Computed values

Co3PtN (Pm-3m), -1% biaxial strain in the (001) plane | vdW-DF-cx | calculated band gap: 0.00 eV